According to HISS, a Si dangling bond (backed by three Si, a model of the Pb1 centre) near the interface of SiO2/Si(001) (0.6 Å into the Si from interface 2, total charge 0, reaction: Si-H + H2S → Si-SH + H2) (remark: one path at one site in one model; not checked against measurements) has a transition-state energy E_TS referenced to the isolated neutral passivated dangling bond and H2S(g) of 2.81 eV and a final-state energy E_FS measured from the neutral passivated site and gas-phase H2S at infinite separation of 0.70 eV.

According to rev-vdW-DF2//r2SCAN+rVV10, the etch step F2(g) → F (on a further Si and a further Si) + F (on the site's neighbour Si), with the surface's Si-Si parted (the first reaction of F2 near the Si-Si dimer bond of (*Si)2(*SiH)SiH; biaxially strained by -2%) on (2×1)-reconstructed Si(100) surface with each dimer atom capped by a single H (lateral cell size: 1.14 nm²) (remark: not checked against measurements) has an energy of reaction (infinitely separated reactants to product) of -5.70 eV.

According to DFT (PBEsol), the band of the symmetric Si-C stretch of CH3 bonded to Si (mixed with the symmetric Si-O stretch of O bonded to two Si; 4 modes per cell) on α-cristobalite SiO2(101) with a trimethylsiloxy grafting density of 2.4 nm⁻² and 2.4 OH groups per nm² (slab model with a cell area of 1.6 nm²) (remark: not checked against measurements; one of several forms of this termination; less sure, as it couples to atoms that were held) has a surface-normal component of the infrared intensity per cell of 17 km/mol.

At the r2SCAN meta-GGA level, a Ga atom (neighbours O at 1.83, 1.85, 1.86 and 2.01 Å; nearest metal Zn at 3.15 Å; 3.86 Å from the defect) at an O vacancy (charge +2; the missing O was bonded to 1 Ga and 2 Zn; nearest metals Ga at 1.9 Å, Zn at 2.6 Å, Zn at 3.0 Å, Ga at 3.0 Å and Zn at 3.6 Å) in amorphous Ga-Zn-O with Ga:Zn = 1:2 (remark: such values missed their lab check; a learned potential made the glass) shows a ⁷¹Ga C_Q of 25.0 MHz and an EFG asymmetry parameter η of 0.32.

According to HSE06 on r2SCAN+rVV10 geometries, polar Pca2₁ Hf0.5Zr0.5O2 with cation-site fractions of 3.12% Y and 3.12% P (unstressed, a single quasi-random Hf15Zr15YPO64 supercell, uniform P reversal in which polar and spacer layers trade places) (remark: not checked against measurements; the band's highest image may be no saddle; may be too low, as this method's own top may lie elsewhere; another path to the same state is lower) has a ΔE_sw (switching barrier) of 45.8 meV per formula unit.

According to r2SCAN+rVV10 with HSE06 band edges, Ru_Ge in cristobalite-like germanium(IV) selenide in I-42d (under the most favourable growth conditions for the dopant, Δμ_Ru = -0.8 eV and Δμ_Ge = -0.06 eV relative to the elemental phases) (remark: not checked against measurements) has a formation energy at the VBM for charge state +2 of 1.61 eV, a formation energy at the VBM for charge state +1 of 1.52 eV, a formation energy at the VBM for charge state 0 of 2.19 eV, a formation energy at the VBM for charge state -3 of 7.69 eV and a formation energy for E_F in the middle of the band gap of 2.19 eV.

At the finite-field PBEsol level, those unreacted O-H bonds that were held in place (8 per cell) around the step O-H* + SiMe3(NMe2) → O-SiMe3* + HNMe2 on hydroxylated MgO(111), with 13.1 bridging OH per nm² (0.9 nm² cell) (remark: not checked against measurements; each bond is taken as a local mode) shows a total IR intensity of their stretching modes before the reaction step (electric field normal to the surface) of 18 km/mol.

According to RPBE on r2SCAN geometries, dissolved Ga in Ti5Si3 in P63/mcm (rich limits set by the pure elements or spontaneous vacancies, ignoring other compounds) (remark: the same calculation in r2SCAN missed its lab check; this route is in doubt) has an activation energy for Ti-vacancy-mediated diffusion at equilibrium under Ti-rich conditions, referenced to the most stable site of 7.50 eV and a Q (V_Ti mechanism, equilibrium, Si-rich, from the most stable site) of 3.48 eV.

According to r2SCAN meta-GGA, an In atom (bonded to 5 O at 2.06 to 2.26 Å) in amorphous In-Ga-Zn oxide (In:Ga:Zn = 4:1:1) (defect-free, quenched sample 5) (remark: such values missed their lab check, which had only other elements; a learned potential made the glass) has a ¹¹⁵In nuclear quadrupole coupling constant (C_Q) of 155 MHz and an EFG asymmetry parameter η of 0.61.

According to HSE06 hybrid DFT, C_Al in wurtzite aluminium nitride (N↑ − N↓ equivalent to 1 μB at q = -2 and 0 μB at q = -3, higher-lying local minimum at q = -2) (remark: one charge is never the lowest (negative U); such values missed their lab check) has a ΔE_rel at q = -2, initial geometry q = -3 of 0.99 eV, a S (q = -2, from the q = -3 geometry) of 16, a ħΩ (charge -2, -2/-3 configuration coordinate) of 55 meV, a ΔE_rel at q = -3, initial geometry q = -2 of 1.06 eV, a S (q = -3, from the q = -2 geometry) of 15 and a ħΩ (charge -3, -2/-3 configuration coordinate) of 62 meV.

According to PBEsol ΔSCF on r2SCAN+rVV10 geometries, a C atom (bonded to 3 H and N; C-N 1.45 Å; one of 9 alike) of intact adsorbed Ta(NMe2)5 on OH-terminated m-ZrO2(-111) (4.5 bridging OH nm⁻²) (coverage = 0.75/nm2) (remark: not checked against measurements; at best metastable, as a reacted form is lower; a bond of the surface opens) has a ΔE_b C 1s relative to C bonded to 3 H and N in PDMAT vapor of -1.07 eV.

According to r2SCAN+rVV10, the reaction Y-O + NH3 → Y-NH2 + H-O of one molecule with one Y-O bond in amorphous Y2Si2O7 (at one 2.39 Å bond picked for a low transition state, with the attacked Y bonded to 8 O, and the leaving O to 1 Si and 2 Y at angles of 92° and 112° to the bond) (remark: this method missed its lab check on reaction energies; a learned potential made the glass; other bonds change too; the search is unsure in glasses with a metal) has a reaction energy ΔE referenced to the isolated molecule and the bare glass, negative if favorable of 0.03 eV.